Calculated properties

PBEsol run on Fe2AgAl3 (P4/mmm) finished: a-axis length = 2.859 angstrom, unit-cell parameter c = 9.492 angstrom, density = 6.433 g/cm3, mean nearest-neighbour distance = 2.502 angstrom, min. internuclear distance = 2.429 angstrom
HSE03 run on CuSbSe (Pmn21, orthorhombic), (100) slab, 3.8 Å film finished: computed energy gap = 0.62 eV
r2SCAN run on Pd6TaMg (P4/mmm, tetragonal), manganese at the magnesium position (Mn_Mg), 1 in 4 finished: DOS within ~0.4 eV of EF = 0.472 states/eV per atom, spin polarization near EF = 2.73 %, total spin magnetic moment of the cell = 4.424 μB, highest spin magnetic moment among all atomic sites = 4.350 μB
r2SCAN run on Pt5Rh2 (C2/m, monoclinic), (001) slab, 18.2 Å film finished: DOS within ~0.2 eV of EF = 1.790 states/eV per atom